Relaxed structures from a DFT study of ZrCl4 adsorbed on fluorinated α-Al2O3(1-102), with 8.2 terminal F and 8.2 bridging F per nm²

They can include metastable forms and reference structures, such as a clean host or a free molecule. Learned potentials proposed many of the starting structures, and made any amorphous part.

A slab (Al60Cl4F40O70Zr), relaxed in r2SCAN+rVV10 with the first 60 atoms held:
175
Lattice="10.7983 0 0 0.6738 11.2722 0 0 0 33" pbc="T T F"
F 8.85 0.266 5
F 0.411 1.904 5.001
F 4.666 2.52 5.001
F 7.024 4.159 5.001
F 0.482 4.775 5.001
F 2.84 6.413 5.001
F 7.095 7.029 5
F 9.453 8.667 5.001
F 2.911 9.284 5.001
F 5.269 10.922 5.001
F 1.98 0.335 6.452
F 6.678 0.714 6.452
F 8.594 2.59 6.452
F 2.493 2.968 6.452
F 4.409 4.844 6.452
F 9.107 5.222 6.452
F 11.023 7.099 6.452
F 4.922 7.477 6.452
F 6.838 9.353 6.452
F 0.738 9.731 6.452
Al 8.525 0.551 6.565
Al 0.829 1.789 6.566
Al 4.34 2.805 6.566
Al 7.442 4.043 6.566
Al 10.954 5.06 6.566
Al 3.258 6.297 6.566
Al 6.769 7.314 6.565
Al 9.871 8.552 6.565
Al 2.585 9.569 6.565
Al 5.686 10.806 6.566
O 10.213 0.896 7.395
O 4.372 1.134 7.395
O 6.029 3.15 7.395
O 10.986 3.389 7.395
O 1.844 5.405 7.395
O 6.801 5.643 7.395
O 8.458 7.659 7.395
O 2.617 7.898 7.395
O 4.273 9.914 7.395
O 9.231 10.152 7.395
Al 2.865 0.33 8.176
Al 6.187 1.45 8.176
Al 9.479 2.585 8.176
Al 2.002 3.704 8.176
Al 5.295 4.839 8.176
Al 8.616 5.959 8.176
Al 1.11 7.094 8.176
Al 4.431 8.213 8.176
Al 7.724 9.348 8.176
Al 11.045 10.468 8.176
O 8.004 1.367 8.489
O 1.796 1.802 8.488
O 3.819 3.622 8.489
O 8.411 4.057 8.489
O 10.433 5.876 8.489
O 4.226 6.311 8.489
O 6.248 8.13 8.489
O 10.84 8.565 8.489
O 2.063 10.385 8.489
O 6.655 10.82 8.489
O 5.491 1.738 9.845
O 10.1 2.161 9.85
O 8.337 8.91 9.848
O 10.351 10.744 9.85
O 4.15 11.171 9.847
O 1.314 3.983 9.855
O 5.906 4.414 9.855
O 7.921 6.232 9.855
O 1.722 6.665 9.855
O 3.733 8.486 9.852
Al 8.59 0.927 10.186
Al 1.118 2.049 10.193
Al 4.405 3.185 10.194
Al 7.722 4.302 10.188
Al 11.023 5.435 10.192
Al 3.54 6.561 10.193
Al 6.832 7.694 10.193
Al 10.147 8.82 10.191
Al 2.647 9.95 10.194
Al 5.964 11.064 10.196
O 7.102 0.078 10.857
O 1.225 0.341 10.891
O 2.921 2.352 10.922
O 7.853 2.606 10.902
O 9.532 4.606 10.926
O 3.663 4.859 10.931
O 5.341 6.853 10.924
O 10.275 7.112 10.924
O 1.153 9.112 10.919
O 6.086 9.352 10.905
Al 3.057 0.633 11.635
Al 6.351 1.749 11.606
Al 9.66 2.886 11.624
Al 5.46 5.141 11.644
Al 8.779 6.28 11.628
Al 1.278 7.411 11.631
Al 4.595 8.537 11.633
Al 7.883 9.681 11.63
Al 11.21 10.797 11.63
Al 2.178 4.017 11.651
O 4.86 0.519 11.955
O 9.456 0.979 11.98
O 0.676 2.8 11.981
O 5.29 3.235 11.997
O 7.282 5.048 11.984
O 1.085 5.481 11.987
O 3.088 7.3 11.979
O 7.696 7.73 11.977
O 9.7 9.565 11.973
O 3.503 9.973 11.979
O 6.963 1.285 13.213
O 2.275 0.852 13.269
O 8.983 3.157 13.348
O 7.193 9.912 13.321
O 0.975 10.342 13.347
O 2.771 3.595 13.368
O 4.805 5.424 13.368
O 9.368 5.845 13.359
O 0.591 7.665 13.354
O 5.166 8.093 13.35
Al 8.663 1.264 13.639
Al 1.315 2.319 13.634
Al 7.907 4.612 13.63
Al 3.69 6.904 13.646
Al 6.987 8.061 13.633
Al 10.309 9.138 13.633
Al 5.527 0.24 13.726
Al 4.653 3.368 13.711
Al 0.394 5.758 13.652
Al 2.825 10.296 13.665
O 4.6 1.729 14.318
O 10.574 1.564 14.424
O 0.55 4.059 14.438
O 2.205 6.081 14.439
O 7.172 6.354 14.427
O 8.824 8.355 14.434
O 6.471 3.87 14.537
O 2.969 8.562 14.454
O 4.589 10.585 14.48
O 9.566 10.862 14.45
Al 5.704 5.485 15.063
Al 9.944 3.14 15.166
Al 2.277 4.378 15.177
Al 8.859 6.705 15.215
Al 11.259 11.156 15.182
Al 1.549 7.689 15.254
Al 4.662 8.95 15.274
Al 8.147 9.956 15.262
Al 3.438 0.92 15.361
F 2.176 2.301 15.372
F 4.11 4.235 15.369
F 8.839 4.605 15.42
F 10.688 6.512 15.388
F 4.607 6.847 15.428
F 6.503 8.72 15.38
F 11.188 9.164 15.4
F 2.242 10.981 15.398
F 6.982 11.26 15.38
F 8.311 2.182 15.498
Al 6.87 3.279 16.382
F 5.615 2.275 16.667
F 6.201 4.99 16.662
F 10.169 0.346 16.77
F 10.531 2.901 16.767
F 1.936 4.584 16.767
F 8.457 6.831 16.795
F 1.91 7.55 16.836
F 8.685 9.762 16.799
F 4.356 9.088 16.867
F 3.594 0.653 16.952
Cl 8.042 3.383 18.175
Zr 10.314 1.705 18.631
Cl 1.48 0.54 18.948
Cl 8.77 0.368 19.712
Cl 10.79 3.465 20.062
